DFT results

[DFT (PBE)] ordered GaP0.2Sb0.8 (R3m), germanium-for-gallium substitution (site 3 of 5), x_Ge = 6.67%: DOS within ~0.4 eV of E_F = 0.122 states/eV per atom
[PET-OMat-S (machine-learned potential)] NiPtW (Imm2), (010)-oriented surface, slab thickness = 5.6 Å: surface energy σ = 2.89 J m⁻²
[DFT (PBE)] PdSe2 (Pa-3), (111) surface, 10.9 Å film: surface energy σ = 0.59 J m⁻²
[DFT (PBE)] Fe, slab model of the (0001) surface, about 10 Å thick, with nickel in place of the outermost iron (remark: doubtful): DOS within ~0.2 eV of E_F = 1.472 states/eV per atom, spin polarization around the Fermi energy = -17.61 %, max. atomic spin moment m_s = 1.464 Bohr magnetons
[r2SCAN meta-GGA] CoNiGeSi (Pmm2), (110) surface, 6.7 Å film (remark: doubtful: the cell's symmetry or starting geometry may have kept it from a lower structure): mean NN distance = 2.322 Å, slab thickness d between the centres of the outermost atoms = 4.686 Å, minimum distance between any two atoms = 2.284 Å
[DFT (PBEsol)] Al2GaP3 (P3m1), (11-20)-oriented surface, slab thickness = 9.6 Å: E_vac − E_CBM = 4.70 eV
[DFT (PBE)] GaAlN2 (Pmc21), neutral H interstitial, 32-atom cell: total magnetic moment per cell = 1 Bohr magnetons, max. atomic spin moment m_s = 0.333 Bohr magnetons
[DFT (PBEsol)] C2SiTa (P6_3mc), neutral carbon vacancy (4-fold site), 32-atom supercell: DOS within ~0.4 eV of E_F = 0.310 states/eV per atom
[DFT (PBEsol)] Al3AsP2 (I-4m2), (100)-oriented surface, slab thickness = 9.9 Å: IP = 5.53 eV
[DFT (PBEsol)] Mg5Zn3S6SeTe (Cm): crystal density = 3.268 g/cc, mean NN distance = 2.400 Å, cell length a = 27.00 Å, cell length b = 3.998 Å, c = 6.975 Å, β (conventional cell) = 104.7 °
[r2SCAN+D3(BJ)] Ge5SiTa3 (C2), neutral germanium vacancy (next to 5 Ge and 5 Ta), 27-atom supercell: DOS within ~0.4 eV of E_F = 0.323 states/eV per atom
[DFT (PBE)] As2Ga3P (P3m1), (11-20)-oriented surface, slab thickness = 7.9 Å: surface energy σ = 0.59 J m⁻²
[rev-vdW-DF2] ordered SnS1.5Se0.5 (Cm): volume = 23.9 Å³/atom
[PBE+D3(BJ)] Al2InP3 (P3m1), (11-20)-oriented surface, slab thickness = 7.9 Å: IP = 5.59 eV
[r2SCAN meta-GGA] β-HgS, (110)-oriented surface, slab thickness = 16.7 Å: surface energy σ = 0.22 J m⁻²
[DFT (PBE)] ordered Rb0.5Na0.5O3 (I222): mean Rb–neighbor distance (8 nearest neighbors) = 3.047 Å